Computed values

| formula | space group | method | result |
|---|---|---|---|
| Ta3VMn4 | P4/mmm | DFT (r2SCAN) | resistivity times mean free path along worst axis 31.7 ×10⁻¹⁶ Ω m²; spin polarisation of current 2 % |
| SrPd3In3 | P6_3/m | DFT (r2SCAN) | mean Bader basin volume (Sr) 18.2 Å³; mean Bader basin volume (Pd) 23.1 Å³; mean Bader basin volume (In) 24.6 Å³ |